Computed values

We ran a mean-field microkinetic model on r²SCAN+rVV10//rev-vdW-DF2 (worse than guessing on published processes) on thermal ALD of Cu on Cu(111) from Cu(dmap)2, then NH3 (doses: 10 Pa for 2 s then 100 Pa for 10 s, with 5 s purges, dmap: 1-dimethylamino-2-propoxide) (remark: this model missed its lab check; the precursor already loosens a ligand as it lands; the model has no sink for the precursor's carbon, so any that stays limits growth; unlimited, CVD-like growth from an endless supply of gas, with solid C favoured) and found that its net per-cycle Cu growth at 300 °C is 82000 atoms/nm² and its net per-cycle Cu growth at 400 °C is 120000 atoms/nm².